formula; symmetry; system; theory; remark; result
baddeleyite (zirconium oxide); -; Cl-Ca pair (Cl(O)–Ca(Zr)), charge -2, spin 1/2, on the O site with 3 Zr at a mean 2.09 Å, about C1 symmetry, nucleus: Zr with 6 O at 2.05 to 2.29 Å and 1 Cl at 2.47 Å, with the most spin; DD-PBE0 on HSE06 geometries; not checked against measurements; ⁹¹Zr quadrupole coupling constant C_Q 29.1 MHz
wurtzite AlN with P on 4.17% of the anion sites; -; stress-free, Al48P2N46 cell, uniform polarization reversal through the layered hexagonal structure; DFT-r2SCAN; not checked against measurements; "activation barrier for ferroelectric switching 300.7 meV per formula unit; energy of the switched state relative to the initial state, with the dopant sites unchanged 0.0 meV per formula unit; half the switched polarization along c 130.5 μC cm⁻²"
non-crystalline In–Ga–Zn oxide with [In]:[Ga]:[Zn] = 1:3:2; -; "Ga atom (bonded to 4 O; 2.96 Å from the defect) at an O vacancy with one H 3.6 Å away (charge -1; as H on metal; the missing O was bonded to 1 Ga and 3 Zn; the metals nearest to the vacant site are Zn at 1.2 Å, Ga at 1.6 Å, Zn at 2.4 Å, Ga at 3.0 Å and Ga at 3.5 Å)"; LAK on r2SCAN geometries; "such values missed their lab check; a learned potential made the glass; metals trap two of the electrons, and in HSE06 such forms are almost never as stable as charge +1"; nuclear quadrupole coupling constant C_Q of ⁷¹Ga 22.3 MHz
aluminium nitride (AlN); -; Mo replacing Al (Mo(Al)), net spin 0 μB at charge +3 and 1 μB at charge +2; DD-r2SCAN; such barriers missed their lab check, and real ones can be far lower; "classical barrier for hole capture at charge state +2 (configuration-coordinate diagram) 0.09 eV; Marcus-theory energy barrier to hole capture, initial charge +2 0.09 eV"
non-crystalline In–Ga–Zn oxide with [In]:[Ga]:[Zn] = 2:1:3; -; "In atom (bonded to 6 O; 3.77 Å from the defect) at an O vacancy (charge 0; the missing O was bonded to 3 In and 1 Zn; nearest metals In at 1.9 Å, Zn at 2.3 Å, In at 2.4 Å, In at 2.5 Å and Zn at 2.8 Å)"; HSE06 on r2SCAN geometries; "such values missed their lab check, which had only other elements; a learned potential made the glass; it may ionize in a larger cell"; ¹¹⁵In quadrupole coupling C_Q (eQV_zz/h) -219 MHz
(2×1) Si(100) with one hydrogen atom chemisorbed on each atom of the surface dimers; -; "etch step (*Si)SiI3 → *SiI + SiI2(g) (SiI2 leaving; once the site has reacted with 2 HI), 1.18 nm² cell"; r2SCAN+rVV10; may include the relief of strain in an etched pit; Δμ per cell along the outward normal (final minus initial surface, any gaseous product removed) 0.06 e Å
Si2CN4; Aea2; Co on Si's site, with chemical potentials relative to the elements of 0 eV for Co and -2.98 eV for Si; r2SCAN with HSE06 band edges; "the host itself is unstable; the chemical potentials are unsure; an unsure finite-size correction; not checked against measurements"; charge-state -3 formation energy (E_F at the VB maximum) 13.70 eV
Pca2₁ Hf0.75Zr0.25O2 with 12.5% La on cation sites, compensated by vacancies on 3.12% of O sites; -; stress-free, one quasi-random Hf21Zr7La4O62 cell, uniform polarization reversal with the polar and spacer layers swapping roles; DFT-PBEsol; "the same calculation in r2SCAN+rVV10 missed its lab check; real films switch at far lower fields"; "ideal coercive field from the steepest point of the switching energy profile, forward 30.1 MV/cm; theoretical intrinsic coercivity from the steepest slope of the polarization-reversal path, backward 3.1 MV/cm"
the second intermediate in the aqueous cleavage of the Si-N bond of SiF3-NHSiF3 (a cluster model of silicon nitride) by water (helped by H3PO4); -; "3 further explicit waters, etchant at 1 mol/L, associative path; at this point: adduct"; B3LYP-D4/C-PCM; -; Si–N(leaving group) distance 1.834 angstrom
beta-Ga2O3; C2/m; Be on Ga's site next to Zr on Ga's site, charge 0, on the Ga site with 4 O at 1.84 to 1.87 Å and the Ga site with 6 O at 1.94 to 2.08 Å, atom: Be with 4 O at 1.62 to 1.74 Å, part of the defect; r2SCAN ΔSCF; such values missed their lab check, which had only other elements; Be 1s core-level shift with respect to Be_Ga in the -1 charge state 0.51 eV
scandium trialuminide (Al3Sc); Pm-3m; freestanding 1.3-nm-thick (110)-oriented thin film, 9 atomic layers, both faces Al-terminated, with 4.2 O atoms/nm² adsorbed in an ordered layer on the top face; DFT-r2SCAN; -; "vertical distance of oxygen above the slab's uppermost atom 0.48 angstrom; minimum distance between adsorbed O and its nearest Al neighbor 1.75 angstrom"
single Fe adatom supported on a WS2 monolayer sheet; -; -; rev-vdW-DF2; the same calculation in r2SCAN+rVV10 missed its lab check on barriers; adatom migration barrier for hopping in the most favorable direction 0.883 eV
Al(111) surface, no adsorbates or surface termination groups; -; reaction SiH2Cl2 → SiH2Cl* + Cl* (dissociative adsorption), 1.10 nm² cell; rev-vdW-DF2//r2SCAN+rVV10; "r2SCAN+rVV10 missed its lab check on barriers; a higher saddle may lie on the way; a lower path may exist"; "transition-state energy relative to the adsorbed state 1.16 eV; ΔE‡ measured from the infinitely separated reactants 0.32 eV; activation energy for the back reaction 1.04 eV; E_a,overall (largest energy increase from any state to a later one) 1.16 eV"
indium zinc oxide (amorphous, 1 In per 2 Zn); -; "O atom (bonded to 1 In and 3 Zn; 2.90 Å from the defect) at an O vacancy with one H 2.5 Å away (charge -1; as H on metal; the missing O was bonded to 1 In and 3 Zn; the metals nearest to the vacant site are In at 1.6 Å, Zn at 1.8 Å, Zn at 1.8 Å, Zn at 2.1 Å and In at 3.4 Å)"; LAK on r2SCAN geometries; "such values missed their lab check; a learned potential made the glass; it may ionize in a larger cell; metals trap two of the electrons, and in HSE06 such forms are almost never as stable as charge +1"; oxygen-17 quadrupolar coupling C_Q 2.82 MHz
m-Hf0.5Zr0.5O2 (space group P21/c) with substitutional Al at 6.25% of cation sites and H at 3.12% of anion sites; -; stress-free, one quasi-random Hf15Zr15Al2O62H2 cell; HSE06 on r2SCAN+rVV10 geometries; not checked against measurements; computed band gap E_g (counting any defect levels) 5.1 eV
SiHCl3 adsorbed on Si-terminated PtSi(011) (axes b < a < c) precovered with 3.8 CH2CHCH2 per nm²; -; 1.58 nm² cell; rev-vdW-DF2; -; "net atoms-in-molecules (AIM) charge of the adsorbate -0.02 e; Δφ on adsorption 0.03 eV; wavenumber of the stiffest harmonic adsorbate mode 2232 cm⁻¹"
(0001) facet of LaF3; -; reaction La* + 3 F* + 2 CH3CN(g) → La vacancy + LaF3(CH3CN)2(g) at a top La atom (originally bonded to 9 F), 1.33 nm² cell; r2SCAN+rVV10; not checked against measurements; overall reaction energy per removed atom 4.69 eV
gas-phase ligand exchange Cu(acac)2 + Al(CH3)3 → Cu(acac)(CH3) + Al(acac)(CH3)2; -; acac: acetylacetonate; ωB97M-V//ωB97X-D3(BJ); not checked against measurements; "enthalpy of reaction at 298 K -93.7 kJ/mol; free enthalpy of reaction Δ_rG at 100 °C and 1 bar -99.0 kJ/mol; free enthalpy of reaction Δ_rG at 200 °C and 1 bar -101.0 kJ/mol; free enthalpy of reaction Δ_rG at 300 °C and 1 bar -103.2 kJ/mol; free enthalpy of reaction Δ_rG at 400 °C and 1 bar -105.4 kJ/mol"
the reaction Ir(EtCp)(cod)* + O* → Ir(cyclo[CH2CH2CHCHCH2CHCHCH])(EtCp)* + OH* on Ir(100); -; cod: 1,5-cyclooctadiene; harmonic transition-state theory on optB88-vdW//rev-vdW-DF2; "the same calculation in rev-vdW-DF2 missed its lab check on barriers; an adsorbate's ring lies on the surface, and has nearly left its metal"; base-10 logarithm of the per-site reverse rate constant in s⁻¹ at 300 °C and unit coverages -20.0
t-Hf0.5Zr0.5O2 (101) slab in vacuum (P42/nmc, 3 cation layers); -; indexed on a 3.6 × 3.6 × 5.2 Å cell, Hf and Zr in alternate planes, with 4 H2O taken up on each face per 45 Å² cell; LDA on r2SCAN+rVV10 geometries; "the same calculation in r2SCAN+rVV10 missed its lab check; the bare film is only metastable; it may have no barrier to the lower form; only metastable"; ΔE per adsorbed H2O with respect to the clean film (negative when adsorption is favored) -1.477 eV
a Ga vacancy near the interface of SiO2 on GaN(1-100); -; 0.6 Å into the GaN from interface 2, at a site bonded to 3 N + 1 O; DFT-HSE06; "one site in one model; a metastable level; includes a wider rearrangement of the stack; the carrier is trapped on other atoms nearby; not converged with the cell's size; this method missed its lab check"; "(+2/+1) charge transition level above the VBM of amorphous SiO2 1.90 eV; trap depth below the conduction band of amorphous SiO2, +2/+1 transition 5.57 eV"
4H-polytype SiC(000-1) with a full layer of H, one on each top C atom; -; recoil ejection of Si from the surface, kick along the outward normal to the Si atom, which has 4 Si-C bonds to the surface and lies 1.70 Å below the highest atom, 0.98 nm² cell at 0 K, one trajectory after a recoil of 17.81 eV; r2SCAN molecular dynamics; -; "restoring force on Si at 4.98 fs 6.61 eV/Å; restoring force on Si at 10.49 fs 3.92 eV/Å; restoring force on Si at 15.54 fs 4.13 eV/Å; restoring force on Si at 22.23 fs 6.08 eV/Å; restoring force on Si at 30.23 fs 4.97 eV/Å; restoring force on Si at 39.55 fs 4.19 eV/Å"
layered hexagonal (held flat) GaN with Mg on 16.7% of the cation sites and Hf on 16.7% of the cation sites; -; clamped to the wurtzite phase's (0001) plane at 0% biaxial strain, one quasi-random Ga32Mg8Hf8N48 cell; DFT (LDA); not checked against measurements; ΔE relative to the wurtzite film 338.4 meV per formula unit
alpha-aluminium oxide; -; Pt replacing Al (Pt(Al)), charge 0, spin 1/2, about C1 symmetry, nucleus: Pt with 6 O at 2.00 to 2.19 Å, part of the defect and with the most spin; DD-PBE0 on HSE06 geometries; "transition-metal guests' couplings missed their lab check; much of the isotropic part may be the PAW potential's error; the orbital term is left out, and may be large"; isotropic hfcc for ¹⁹⁵Pt -687 MHz